Cd2Zn2SeTe3 [Pm], neutral Cd-on-Zn antisite (next to 1 Se and 3 Te), 32-atom cell
functional: BEEF-vdW
calculated widest gap near the Fermi level: 0.801 eV
calculated gap between filled and empty levels: 0.801 eV

silver zinc tin sulfide [I-42m, #121], Cd on the Ag site, substitution level 1/8
functional: r2SCAN
calculated widest gap near the Fermi level: 0.459 eV
calculated gap between filled and empty levels: 0.000 eV

Cu2MoO5 [C2/m]
functional: HSEsol
remark: doubtful
calculated widest gap near the Fermi level: 2.697 eV

LiCd2InTe4 [I-42m, #121]
functional: DD-RSH-CAM
calculated widest gap near the Fermi level: 2.058 eV
calculated gap between filled and empty levels: 2.058 eV

RbGaSbH [P3m1, #156]
functional: HSE06
calculated widest gap near the Fermi level: 1.369 eV
calculated gap between filled and empty levels: 1.369 eV

andalusite (Al2SiO5), Cr on the Al site (6-fold site), substitution level 1/8
functional: r2SCAN0
calculated widest gap near the Fermi level: 6.436 eV
calculated gap between filled and empty levels: 6.436 eV
net spin moment of the cell: 3 μB
largest spin moment on one atom: 2.876 μB
experiment: undoped Al2SiO5 (andalusite, Pnnm): band gap = 9.2 eV (300 K, normal-incidence specular reflectance)

WMo3Se2Te6 [Cm], neutral W-on-Mo antisite (site 2 of 3), 24-atom cell
functional: CAM-B3LYP+SOC
remark: doubtful: the k-mesh, or the interpolation on it, may be too coarse
calculated widest gap near the Fermi level: 2.195 eV
calculated gap between filled and empty levels: 2.195 eV

Fr2MgH4 [I4/mmm, #139]
functional: r2SCAN+D3(BJ)-ATM
calculated widest gap near the Fermi level: 3.311 eV
calculated gap between filled and empty levels: 3.311 eV

Pb2Sn2HgS5 [Cm, #8], Cl on the S site (site 5 of 5), substitution level 1/15
functional: LDA
calculated widest gap near the Fermi level: 0.351 eV
calculated gap between filled and empty levels: 0.000 eV

Hg2Zn3Te5 [Cm, #8]
functional: HSE06
calculated widest gap near the Fermi level: 1.123 eV
calculated gap between filled and empty levels: 1.123 eV

lithium thioantimonate [I-42m, #121], W on the Sb site, substitution level 1/8
functional: PBEsol
remark: doubtful: the moment doesn't fit the electron count, so bands are partly filled on this k-mesh
calculated widest gap near the Fermi level: 1.926 eV
calculated gap between filled and empty levels: 0.000 eV

Tl2CuAsO4 [P2_1, #4]
functional: CAM-B3LYP
calculated widest gap near the Fermi level: 6.197 eV
calculated gap between filled and empty levels: 6.197 eV

BaLaNO [Pca2_1, #29], neutral La vacancy, 32-atom supercell
functional: HSE06
calculated widest gap near the Fermi level: 1.086 eV
calculated gap between filled and empty levels: 1.086 eV
net spin moment of the cell: 3 μB
largest spin moment on one atom: 0.783 μB

Cd2HgS3 [P1, #1]
functional: DD-RSH-CAM
calculated widest gap near the Fermi level: 1.910 eV
calculated gap between filled and empty levels: 1.910 eV

PbSnS2 [R-3m, #166], Al on the Sn site, substitution level 1/7
functional: HSE06
calculated widest gap near the Fermi level: 0.742 eV
calculated gap between filled and empty levels: 0.000 eV
experiment: undoped PbSnS2 (Pnma): optical gap = 1.05 eV

EuBrI [Pnma, #62]
functional: HSE06
calculated widest gap near the Fermi level: 2.911 eV
calculated gap between filled and empty levels: 2.911 eV
largest spin moment on one atom: 6.966 μB

WCl3Br [Immm, #71], neutral interstitial Br, 30-atom supercell
functional: B3PW91
remark: doubtful
calculated widest gap near the Fermi level: 1.162 eV

cesium hexachloroantimonate(V) [R-3, #148]
functional: N12-SX
remark: doubtful
calculated widest gap near the Fermi level: 3.413 eV

GeSi13 [Imm2]
functional: HSE06
calculated widest gap near the Fermi level: 1.105 eV
calculated gap between filled and empty levels: 1.105 eV

BaTiO3 [C2221]
functional: HSE06
calculated widest gap near the Fermi level: 3.602 eV
calculated gap between filled and empty levels: 3.602 eV
experiment: BaTiO3 (P4mm): band gap = 3.3 eV (n-type)

Ag2ZnSiO4 [Pc, #7], Pb on the Si site, substitution level 1/4
functional: PBEsol+D3
calculated widest gap near the Fermi level: 0.846 eV
calculated gap between filled and empty levels: 0.105 eV

TaVO5 [Pnma, #62]
functional: HSE06
calculated widest gap near the Fermi level: 3.552 eV
calculated gap between filled and empty levels: 3.552 eV

chalcopyrite CdSnP2 [I-42d]
functional: r2SCAN
calculated widest gap near the Fermi level: 0.782 eV
calculated gap between filled and empty levels: 0.782 eV
experiment: band gap = 1.17 eV (chalcopyrite)

KZnAs [P-6m2, #187], S on the As site, substitution level 1/12
functional: HSE06
calculated widest gap near the Fermi level: 1.060 eV
calculated gap between filled and empty levels: 0.000 eV

BaLa2S4 [Cmcm, #63], neutral F at an interstitial site, 28-atom supercell
functional: HSE06
calculated widest gap near the Fermi level: 2.205 eV
calculated gap between filled and empty levels: 0.000 eV
net spin moment of the cell: 1 μB
largest spin moment on one atom: 0.184 μB

In4Ga3As3Sb4 [P1, #1]
functional: HSE06
calculated widest gap near the Fermi level: 0.344 eV
calculated gap between filled and empty levels: 0.344 eV

Sn4GeS4Se6 [P1, #1]
functional: HSE06+D3(BJ)
calculated widest gap near the Fermi level: 1.039 eV
calculated gap between filled and empty levels: 1.039 eV

gadolinium vanadate [I4_1/amd, #141], P on the O site, substitution level 1/24
functional: HSE06
remark: doubtful
calculated widest gap near the Fermi level: 1.493 eV

SiSSe [C2/m], As substituting for S, 25% As
functional: GW (G0W0 from r2SCAN)
calculated widest gap near the Fermi level: 1.999 eV
calculated gap between filled and empty levels: 1.999 eV

GeSb2S4 [R3m]
functional: PBEsol0
calculated widest gap near the Fermi level: 0.737 eV
calculated gap between filled and empty levels: 0.737 eV

Sn2PtS5Se, two-dimensional structure
functional: HSE06
calculated widest gap near the Fermi level: 2.397 eV
calculated gap between filled and empty levels: 2.397 eV

Cu2HgGeS3Te [Cm, #8], P on the Te site, substitution level 1/4
functional: r2SCAN
calculated widest gap near the Fermi level: 0.303 eV
calculated gap between filled and empty levels: 0.000 eV